Calculated properties

Within PBEsol ΔSCF on r²SCAN+rVV10 geometries, a surface In atom (bonded to 3 As, and to O of the adsorbate; 0.3 Å below the adsorbate-free surface's top heavy atom) beside the adsorbed product of the step MeOH → OMe* + H* (MeOH dissociates at a bond to H) on clean InAs(110) surface (surface coverage 0.64 nm⁻²) (remark: its lab check passed, but had no case like this; its calibration, in a metal, may not carry over; the product may have lower forms) is found to have an In 3d5/2 binding energy (referenced to the vacuum level of the adsorbate-free surface, calibrated to one measured line) of 448.70 eV.

A surface In atom (bonded to 5 O; 1.5 Å below the adsorbate-free surface's top heavy atom) beside the adsorbed product of the step O-Sn(NMe2)3* + H2O → O-Sn(NMe2)2(OH)* + HNMe2 (earlier: Sn(NMe2)4 binds at O-H and loses NMe2 as HNMe2) on hydroxylated bixbyite In₂O₃(111) substrate with 3.4 × 10¹⁴ bridging OH groups/cm² (surface coverage 0.56 nm⁻²) was studied in PBEsol ΔSCF on r²SCAN+rVV10 geometries (remark: its lab check passed, but had no case like this; its calibration, in a metal, may not carry over; the product may have lower forms), where its In 3d5/2 binding energy (referenced to the vacuum level of the adsorbate-free surface, calibrated to one measured line) equals 448.60 eV.

An In atom (in C2H6In; bonded to 2 C, and to 2 O of the surface) of the adsorbed product of the step O-H* + InMe3 → O-InMe2* + CH4 on hydroxylated rutile SnO₂(110) slab, 4.7 terminal OH and 4.7 μ-OH per nm² (surface coverage 0.78 nm⁻²) was studied in HSE06 ΔSCF on r²SCAN+rVV10 geometries (remark: its lab check passed, but had no case like this; its calibration, in a metal, may not carry over; the product may have lower forms), where its In 3d5/2 binding energy (referenced to the vacuum level of the adsorbate-free surface, calibrated to one measured line) equals 449.91 eV.